Task: estimate the r²SCAN ΔSCF on r²SCAN+rVV10 geometries result for a surface O atom (bonded to Si, and to In of the adsorbate; 0.3 Å below the adsorbate-free surface's top heavy atom) beside the adsorbed product of the step O-InMe2* → O-In(CH2)* + CH4 (earlier: InMe3 binds at O-H and loses Me as CH4) on SiO<sub>2</sub>(101) (α-cristobalite, single SiOH: 4.9 nm⁻²) (adsorbed at an areal density of 0.61/nm²) (remark: its lab check passed, but had no case like this; the product may have lower forms).
Answer: O 1s binding energy (referenced to the vacuum level of the adsorbate-free surface, calibrated to one measured line) 536.56 eV, O 1s BE shift from the substrate signal -1.41 eV, O 1s initial-state shift vs. the substrate line -0.59 eV and relaxation contribution to the O 1s chemical shift with respect to the substrate peak -0.82 eV

Task: estimate the HSE06 ΔSCF on r²SCAN+rVV10 geometries result for a surface O atom (bonded to H and 3 Hf; 3.3 Å below the adsorbate-free surface's top heavy atom) beside reacted HCl (split into Cl (on Hf) and H (on O)) on amorphous HfO2 with 6.7 F per nm² (coverage 0.84 per nm²) (remark: its lab check passed, but had no case like this; one small patch, and a learned potential made the glass; the surface is metastable, as it has a lower form; other products may be lower).
Answer: O 1s binding energy (referenced to the vacuum level of the adsorbate-free surface, calibrated to one measured line) 538.02 eV and O 1s BE shift from the substrate signal 2.39 eV